First-principles data

Crystal & Space group & System & measured & Method & Remark & Result \\
\hline
tetragonal In₃ZnTi₄ & P4/mmm & - & - & DFT-r2SCAN & - & E_f -0.3 eV/atom \\
MgCN2 & R-3m & temperature: 300 & - & Boltzmann equation in r²SCAN & - & isotropic average of the lattice thermal conductivity tensor at 300 K (Boltzmann transport, r2SCAN meta-GGA) 24.88 W/mK; smallest eigenvalue of the κ_L tensor at 300 K (r2SCAN-BTE) 23.19 W/mK; highest-to-lowest directional ratio of lattice thermal conductivity κ_l at 300 K obtained by solving the BTE with r2SCAN force constants 1.22; mean relative spectral width of the phonon modes at 300 K from Boltzmann transport theory at the r²SCAN level 1.11 %; relative coherence contribution to the lattice thermal conductivity at 300 K (BTE, r2SCAN) 0.99 % \\
filled skutterudite Fe₄SrSb₁₂ & - & spin-unpolarized & - & DFT-r2SCAN & - & cell volume per atom 23 Å^3/atom \\
monoclinic GaLiGe₂Te₆ & Cc & - & - & HSEsol & - & total magnetic moment per atom 0.0 μB/atom \\
sulvanite Cu3NbTe4 & P-43m & - & - & DFT-r2SCAN & - & optical dielectric constant 9.40 \\
Sc2Ge2O7 & P-1 & - & - & DFT-r2SCAN & - & total magnetic moment per atom 0.0 μB/atom \\
1T-GeTe₂ & - & (11-22) surface plane & - & r²SCAN+rVV10 & - & E_surf 0.2 J/m^2 \\
AlHf₃C₂ MAX phase & P6₃/mmc & (10-10) surface plane & - & r²SCAN+rVV10 & - & vacuum work function 3.8 eV \\
rhombohedral MgSb₃O₆ & R-3 & - & - & r²SCAN+rVV10 & - & total magnetic moment per atom 0.0 μB/atom \\
trigonal Zn₃Rh₂Ni & P-3m1 & - & - & DFT-r2SCAN & - & E_f -0.4 eV/atom \\
orthorhombic VMnO₄ & Imma & - & - & Boltzmann equation in r²SCAN & without scattering by spins & highest-to-lowest directional ratio of lattice thermal conductivity κ_l at 300 K obtained by solving the BTE with r2SCAN force constants 3.71; smallest eigenvalue of the κ_L tensor at 300 K (r2SCAN-BTE) 4.99 W/mK; avg. lattice thermal conductivity (LTC) at 300 K with the r2SCAN meta-GGA 12.89 W/mK \\
cubic PdSbAs & P2₁3 & - & - & r²SCAN+rVV10 & - & compression modulus 113 GPa \\
CaCu5-type Fe₅Y & - & - & - & DFT-r2SCAN & - & largest atom-resolved magnetic moment 2.77 μB; magnetization 1.58 T; modulus of the electron spin polarization P(E_F) 65 %; energetic preference for ferromagnetism over the lowest-lying alternative ordering 163 meV per magnetic atom \\
tetragonal MoCu₂Se₄ & I-42m & - & - & r²SCAN, static, by perturbation theory & - & max. static d_eff (all polarizations parallel) 83.45 pm/V; static Kurtz–Perry effective NLO coefficient d_KP 61.08 pm/V \\
tetragonal ordered Cd₀.₂Zn₀.₈O & I-4m2 & (118) surface plane & - & DFT-r2SCAN & - & E_surf 1.2 J/m^2 \\
triclinic SnTi₃Ca₄Si₄O₂₀ & P-1 & - & - & DFT-HSE06 & - & computed energy gap 5.0 eV \\
monoclinic GaIn₂Ba₈ & C2/m & gap: HSE06, wavelength: 193, period: 100, width: 30, height: 150 & - & PBEsol, with independent particles & - & real part of the film's complex refractive index at 193 nm 0.58; k (film, λ = 193 nm) 1.13 \\
rhombohedral Bi₂Sr₃Te₂S₄ & R-3m & - & - & DFT-HSE06 & - & computed min. direct gap 1.56 eV \\
cubic ordered GaSb₀.₂₅As₀.₇₅ & P-43m & - & GaSb0.25As0.75 (alloy, F-43m): band gap 1.08 eV (film, 300 K, photoemission) & G0W0@r²SCAN & - & electron energy at the onset of rapid impact ionization from G0W0 5.5 eV; computed G0W0 band gap used for the impact ionization rates 0.89 eV; G0W0 onset energy for rapid impact ionization by hot holes 4.5 eV; G0W0 electron lifetime at 15 eV above the CBM 0.54 fs \\
LiAlS2 & I-42d & - & - & DFT-HSE06 & - & highest principal lattice thermal conductivity at 300 K from the Peierls–Boltzmann equation with the HSE06 hybrid functional 25.21 W/mK \\
orthorhombic ordered Ba₀.₅Ca₀.₅ZrO₃ & Imm2 & - & - & G0W0@r²SCAN (with r²SCAN's spin-orbit coupling added) & - & smallest direct bandgap in single-shot GW (G₀W₀) with spin–orbit effects 5.84 eV; computed difference between the direct and fundamental band gaps (G0W0+SOC) 0.09 eV \\
monoclinic Ti₃Sr₂O₈ & C2/m & - & - & r²SCAN, of the electrons alone, at long wavelengths & - & refractive index n 2.086; birefringence 0.299 \\
orthorhombic NbK₅O₅ & Pbcm & - & - & DFT-HSE06 & - & computed min. direct gap 2.85 eV \\
TbCdSn & P63/mmc & - & - & DFT-r2SCAN & - & compression modulus 63 GPa \\